{"compound": "LaRhPtIn", "space_group": "P-3m1, trigonal", "method": "DFT (r2SCAN)", "5d orbital population per Pt atom (occupied states)": 9.0, "normalized first moment of the occupied Pt 5d projected density of states about EF [eV]": -3.08, "5s orbital population per In atom (occupied states)": 1.2, "normalized first moment of the occupied In 5s projected density of states about EF [eV]": -6.09, "5p orbital population per In atom (occupied states)": 2.0, "normalized first moment of the occupied In 5p projected density of states about EF [eV]": -3.07}
{"compound": "BaPt2Sb2", "space_group": "P4/nmm, tetragonal", "method": "DFT (r2SCAN)", "5p orbital population per Ba atom (occupied states)": 6.0, "normalized first moment of the occupied Ba 5p projected density of states about EF [eV]": -13.50, "5d orbital population per Pt atom (occupied states)": 9.2, "normalized first moment of the occupied Pt 5d projected density of states about EF [eV]": -3.38, "5s orbital population per Sb atom (occupied states)": 1.7, "normalized first moment of the occupied Sb 5s projected density of states about EF [eV]": -9.78}
{"compound": "K3LiPb2Sn2", "space_group": "Cmcm", "method": "DFT (r2SCAN)", "5s orbital population per Sn atom (occupied states)": 1.6, "Sn 5s-band center vs. VBM (occupied states) [eV]": -6.34, "5p orbital population per Sn atom (occupied states)": 3.0, "Sn 5p-band center vs. VBM (occupied states) [eV]": -1.57}
{"compound": "La3CSb", "space_group": "Cmcm", "method": "r2SCAN+rVV10", "5d orbital population per La atom (occupied states)": 2.1, "4f orbital population per La atom (occupied states)": 0.2, "normalized first moment of the occupied La 4f projected density of states about EF [eV]": -1.50, "2p orbital population per C atom (occupied states)": 3.1, "normalized first moment of the occupied C 2p projected density of states about EF [eV]": -1.58, "5s orbital population per Sb atom (occupied states)": 1.5}